r2SCAN meta-GGA predicts that the Cu-F complex (substitutional Cu and off-center substitutional F on two Ru sites) in Ru (space group P6₃/mmc) (96-site cell, d_pair = 2.19 Å, site-to-site distance 2.71 Å, 3 host neighbors in common, CN(F–Ru) = 3) has a shortest F-Ru interatomic distance of 2.24 angstrom and an off-center displacement of F of 0.77 angstrom.